Simulation summary

formula & symmetry & system & method & remark & result \\
\hline
Zr2PdAl2 & P4/mbm & - & DFT-PBEsol & without LO-TO splitting & top zone-centre optical mode 393 cm^-1 \\
LaPt2Ag3 & P6/mmm, #191 & neutral antisite Ag on the Pt sublattice (Ag_Pt), vs. pure elements, 36 atoms/cell & DFT-PBEsol & - & E_form 0.48 eV \\
TlPdF3 & Pm-3m, #221 & Hg replacing Tl (Hg_Tl), 1-in-8 replacement & DFT-PBEsol & doubtful & substitutional energy 1.95 eV \\
Nb2In5 & P4/mbm & - & DFT-PBEsol & - & C33 234.9 GPa; C44 60.60 GPa; νH 0.247; longitudinal sound velocity vl (polycrystalline) 4.686 km s⁻¹; transverse acoustic velocity vT in polycrystalline form 2.718 km s⁻¹; Debye characteristic temperature from elastic data 325.0 K \\
Zr2NiZn3 & P6_3/mmc, #194 & Ta replacing Zr (Ta_Zr), 1-in-12 replacement & DFT-PBEsol & - & substitutional energy 0.87 eV \\
Be2Zn2CdSSe4 & Imm2 & - & DFT (r2SCAN) & - & orientationally averaged effective hole mass (harmonic average) 0.680 m_0; mixing energy relative to Be2Cd3SSe4 and Be2Zn3SSe4 in the Imm2 structure 7.068 meV per atom \\
Ti6CSb2 & P-62m, #189 & neutral Sb vacancy (V_Sb), vs. pure elements, 27 atoms/cell & DFT (r2SCAN) & - & E_form 3.44 eV \\
FeIr2Ni8 & C2/m, #12 & (001)-oriented surface, t_film = 10.9 Å & DFT (r2SCAN) & - & density of states within about 0.2 eV of the Fermi energy 0.894 states/eV per atom; spin polarization around the Fermi energy -63.48 %; largest local spin magnetic moment μ_spin 3.214 μ_B \\